Calculated properties

RPBE on r2SCAN geometries predicts that Hf migration by the vacancy mechanism in MoC (P-6m2) (on Mo's site, paired with a vacancy of Mo) (remark: the same calculation in r2SCAN missed its lab check) has a diffusion activation energy at constant vacancy concentration of 2.51 eV.

rev-vdW-DF2 predicts that the bond-breaking step CHCHCHC* → CHCHC* + CH* on the Mo/Si-terminated (110) slab of tetragonal MoSi₂ has a C–C distance at the transition state (breaking bond) of 2.14 Å, an absolute value of the transition-state imaginary frequency, frozen slab of 329 cm-1, a net Bader charge on the adsorbate in the activated complex of -3.15 e and an E_ZPE(TS) − E_ZPE(IS) of -0.12 eV.

rev-vdW-DF2 predicts that CH2CHCHC adsorbed on Ir(100) (remark: this method missed its lab check) has a formation energy relative to CH₄(g) and H₂(g) of 2.92 eV.

PBEsol ΔSCF on r2SCAN+rVV10 geometries gives an O atom (in C5O5W; bonded to C; one of 3 alike) of the adsorbed product of the step W(CO)6 → W(CO)5* + CO* on bare Ru(0001) surface (coverage 0.99 per nm²) (remark: its lab check passed, but had no case like this; the product may have lower forms; a charge-transfer final state, so the main line may lie higher) an O 1s core-level binding energy (CLBE, Fermi-level reference, aligned to one measured peak) of 532.49 eV.

HSE06 on r2SCAN geometries gives a Zn atom (bonded to 4 O; 2.27 Å from the defect) at an O vacancy (charge +2; the missing O was bonded to 5 Zn; nearest metals Zn at 2.3 Å, Zn at 2.3 Å, Zn at 2.4 Å, Zn at 2.6 Å and Zn at 2.7 Å) in gallium zinc oxide (amorphous, 1 Ga per 5 Zn) (remark: such values missed their lab check; a learned potential made the glass; includes a lasting rearrangement of the glass; the sign means little, as η is near 1) a ⁶⁷Zn quadrupole coupling constant (C_Q) of -14.1 MHz.

RPBE ΔSCF on r2SCAN+rVV10 geometries predicts that a C atom (in CO; bonded to O, and to 3 Ta of the surface) of the adsorbed product of the step W(CO)5* → W(CO)4* + CO* (earlier: W(CO)6 dissociates at its bond to CO) on bare Ta(110) (coverage 0.81 per nm²) (remark: its lab check passed, but had no case like this; the product may have lower forms) has a C 1s core-level binding energy (CLBE, Fermi-level reference, aligned to one measured peak) of 283.86 eV.

r2SCAN predicts that an added oxygen atom in amorphous Ta₃₉Al₁₄N₄₇ (in one cell, at the highest saddle of the easiest endless path, with nearby atoms Al 1.90, Al 1.94, Ta 1.99 Å away, without zero-point energy) (remark: not checked against measurements; the glass itself settled at a site, which makes this unsure; a most stable site has a host atom moved to another place, and a lower one may have been missed; an unconverged hop may be higher; for H in metallic glasses such barriers are mostly above the measured ones; a learned potential made the glass) has an activation energy for diffusion of 2.48 eV.

HISS predicts that chlorine substituting for oxygen in amorphous indium gallium zinc oxide (In:Ga:Zn = 1:3:2) (at an O site originally bonded to Ga at 1.85 Å, In at 2.06 Å, In at 2.12 Å, Zn at 2.47 Å) (remark: a learned potential made the glass; not checked against measurements; one site in one model) has a Fermi level, counted upwards from the conduction band minimum, at which the ion takes two electrons and parts into a neutral O vacancy and a distant ion (charge +1) of -0.64 eV.

HSE06 ΔSCF on r2SCAN geometries gives a Ga atom (neighbours O at 1.79, 1.83, 1.89 and 1.93 Å; nearest metal Zn at 3.16 Å; 2.5 Å from the defect) at interstitial H (charge +1; as a hydroxyl; nearest metals Ga at 2.5 Å, Zn at 2.6 Å, In at 3.0 Å, Zn at 3.0 Å and Zn at 3.1 Å) in amorphous multicomponent oxide with In, Ga and Zn cations in a mole ratio of 1:3:6 (remark: not checked against measurements; a learned potential made the glass; without the cell's charged background, about 0.2 eV higher per unit of positive charge) a Ga 2p chemical shift in binding energy, referenced to the average of all Ga sites in the defect-free film of 0.47 eV.

r2SCAN predicts that P in place of Si at the coincidence phase boundary where Si-terminated CoSi₂(111) meets Si-terminated 3C-SiC(111) (one solute atom per 1.10 nm², matched at 9:13 surface cells, rotated by 13.9°, SiC strained by 1.5% and 1.5%) (remark: not checked against measurements; an idealized interface, with no sites tried inside the SiC) has a solute binding energy at the most stable site relative to a substitutional site in bulk CoSi₂, negative if bound of -0.69 eV.

r2SCAN+rVV10 predicts that the band of the symmetric N-C stretch of CH3 bonded to N (3 modes per cell) at the reacting site after the step Mg-O-H* + Hf(NMe2)4 → Mg-O-Hf(NMe2)3* + HNMe2 (earlier: MgCp2 binds at O-H and loses Cp as CpH, then H2O replaces the grafted group's Cp with OH, releasing CpH) on (101) surface of α-cristobalite SiO₂ with 4.9 Q³ silanols/nm² (1.6 nm² cell) (remark: the product may have lower forms) has an avg. bond length (stretching bonds) of 1.456 Å, a Cartesian harmonic force constant k coupling the two atoms along their bond of 19.9 eV/Å² and a relative contribution of the named vibration to the band of 74 %.

HSE06 predicts that a vanadium-on-gallium substitution in monoclinic Ga₂O₃ (charge 0, spin 1, on the Ga site with 6 O at a mean 2.00 Å, about Cs symmetry, nucleus: Ga with 4 O at 1.83 to 1.86 Å, 3.34 Å from the atom with the most spin, mean of 2 alike) has an e²qQ/h for ⁶⁹Ga of 15.8 MHz, an asymmetry of the EFG tensor of 0.79, a site spin magnetisation (Voronoi-cell integration) of 0.003 electrons, a s-orbital spin population in the atom's PAW sphere of 0.002 electrons and a p contribution to the site's PAW-sphere spin magnetisation of 0.002 electrons.

RPBE//r2SCAN+rVV10 predicts that the reaction Zr(OH)2* + 2 F* → ZrF2(OH)2(g) at the added Zr atom (originally bonded to 6 F) on β-ZrF₄(100) with one added ZrF₄ unit (1.54 nm² cell) (remark: not checked against measurements) has a ΔE_des of the etch product of -0.24 eV.

DD-PBE0 on HSE06 geometries predicts that the fluorine-carbon pair (F_C–C_Si) in 4H-SiC (4H polytype, charge 0, spin 1/2, on the hexagonal site of Si and the quasi-cubic site of C, about Cs symmetry, nucleus: Si with 4 C at 1.87 to 2.00 Å, 3.22 Å from the atom with the most spin) (remark: the isotropic part lacks core polarization) has a ²⁹Si Fermi contact term of -71.7 MHz and an anisotropic ²⁹Si hyperfine constant b (A∥ = a + 2b) of -7.35 MHz.

HSE06 gives an O vacancy with one H 2.8 Å away (charge 0; as H on metal; the missing O was bonded to 1 In and 2 Ga; the metals nearest to the vacant site are Ga at 2.1 Å, In at 2.2 Å, Ga at 2.6 Å, In at 2.8 Å and Ga at 3.2 Å) in indium gallium oxide (amorphous, 1 In per 5 Ga) (remark: not checked against measurements; a learned potential made the glass) a ΔE vs. the mean of the q+1 and q−1 charge states (state q never stable if ΔE > 0) of 1.03 eV.

r2SCAN+rVV10 gives polar orthorhombic (Pca21) Hf0.5Zr0.5O2 with Sc on 6.25% of the cation sites and P on 6.25% of the cation sites (stress-free, one quasi-random Hf14Zr14Sc2P2O64 cell, single domain, axis 1 the long one and 3 along the polarization as counted from fluorite) (remark: linear only in small strains; functionals disagree widely) a clamped-ion contribution to the piezoelectric constant e33 of 0.52 C/m2 and an internal-strain contribution to the piezoelectric constant e33 of -1.07 C/m2.